DFT results

Experimentally, SiC (P63mc) has a = 3.081, c = 15.117 Å (6H, 297 K, Debye-Scherrer) and a density of 3.21 g/cm³ (6H). With DFT (PBE), we obtain for 6H-SiC [P63mc] (started as P63mc) an a of 3.095 Å, a cell parameter along the c axis of 15.19 Å, a theoretical density of 3.172 g/cm3, a mean nearest-neighbour distance of 1.895 Å and a shortest interatomic distance involving Si of 1.894 Å. Calculations on InGaAl2O6 [R3] (-3% biaxial strain in the (10-10) plane) with MACE-MPA-0 (machine-learned potential) yield a volume per atom of 9.7 A^3/atom. With DFT (PBEsol), we obtain for CoO$_{4}$SiZn [Imma, #74] (ε$_{biax}$ = +2% in the (100) plane) a maximum local spin moment of 2.499 Bohr magnetons, a strain-induced change in total energy of 8.330 meV/atom and an average in-plane stress (tensile positive) of 6.864 GPa. Calculations on the zirconium vanadium hydride ZrV$_{2}$H$_{4}$ [I4$_{1}$/a, #88] with DFT (PBE) yield a DOS within ~0.4 eV of E$_{F}$ of 0.513 states/eV per atom. With DFT (PBEsol), we obtain for the europium hafnium phosphide EuHfP$_{2}$ [R$\bar{3}$m, #166] (under 1.5 GPa) (remark: doubtful) a DOS within ~0.2 eV of E$_{F}$ of 0.733 states/eV per atom and a spin polarization near the Fermi level of 73.23 %. With DFT (PBEsol), we obtain for the indium lithium molybdenum oxide InLiMoO$_{4}$ [Cm, #8] a hole effective mass (harmonic mean over directions) of 1.108 m_0. Calculations on Hg$_{3}$Pb$_{5}$S$_{4}$Se$_{4}$ [R3m, #160] with DFT (PBE) yield a volume per atom of 34.2 A^3/atom. With DFT-LDA, we obtain for As$_{4}$Si$_{3}$ [I$\bar{4}$3d, #220] a volume per atom of 20.3 A^3/atom. Calculations on Na2ZnCrF7 [Imma] with PBE+U yield a net magnetic moment μ of 0.27 Bohr magnetons per atom. Calculations on ordered Cd$_{0.5}$Zn$_{0.5}$Te [P$\bar{4}$m2, #115] with revPBE+D3(BJ) yield a lowest q = 0 optical phonon frequency ν$_{opt}$ (minus sign if imaginary) of 33.81 1/cm. Calculations on CdFeOS [R3m, #160] with WC yield a DOS within ~0.2 eV of E$_{F}$ of 0.707 states/eV per atom, a Fermi-surface average of v$_{F}$ of 1.897 10⁵ m/s, a spin polarization near the Fermi level of -53.00 % and a maximum local spin moment of 3.229 Bohr magnetons. Calculations on magnesium metastannate (MgSnO$_{3}$) [P4mm, #99] with PBE+D3(BJ) yield a formation enthalpy of -1.78 eV per atom.